Computed values

compound  symmetry  system  functional  remark  result
monoclinic HfO2  P21/c  F on O's site next to In on Hf's site, charge -1, spin 1/2, on the O site with 3 Hf at a mean 2.08 Å, about C1 symmetry, nucleus: O with 2 Hf at 2.01 to 2.02 Å and 1 In at 2.29 Å, 2.29 Å from the atom with the most spin  r²SCAN on HSE06 geometries  this charge is never the stable one  ¹⁷O nuclear quadrupole coupling e²Qq/h 0.84 MHz; ∫(ρ↑ − ρ↓) dV over the atom's Voronoi cell 0.038 electrons
theta-aluminium oxide  -  defect pair of a nitrogen-for-oxygen substitution and a silicon-for-aluminum substitution (N_O–Si_Al), charge +1, spin 1/2, on the Al site with 4 O at a mean 1.77 Å and the O site with 3 Al at a mean 1.79 Å, about C1 symmetry, nucleus: O with 3 Al at 1.76 to 1.86 Å, 2.89 Å from the atom with the most spin  r²SCAN on HSE06 geometries  -  ¹⁷O nuclear quadrupole coupling e²Qq/h 3.49 MHz; ∫(ρ↑ − ρ↓) dV over the atom's Voronoi cell 0.024 electrons
HfZrO4  Pc  C on O's site next to Ga on Hf's site, polar orthorhombic phase, Hf and Zr in alternate (001) planes, charge 0, spin 1/2, on the O site with 2 Hf and 1 Zr at a mean 2.11 Å, about C1 symmetry, nucleus: O with 1 Ga at 1.95 Å and 2 Zr at 2.02 to 2.10 Å, 2.96 Å from the atom with the most spin  r²SCAN on HSE06 geometries  this charge is never the stable one; the sign means little, as η is near 1  ¹⁷O nuclear quadrupole coupling e²Qq/h 1.47 MHz
zircon (ZrSiO4)  -  defect pair of a lanthanum-for-zirconium substitution and a lanthanum-for-zirconium substitution (La_Zr–La_Zr), charge -1, spin 1/2, about Cs symmetry, nucleus: O with 1 Si at 1.60 Å and 2 La at 2.32 to 2.38 Å, 2.9 Å from the atom with the most spin  r²SCAN on HSE06 geometries  -  ¹⁷O nuclear quadrupole coupling e²Qq/h 2.43 MHz; ∫(ρ↑ − ρ↓) dV over the atom's Voronoi cell 0.136 electrons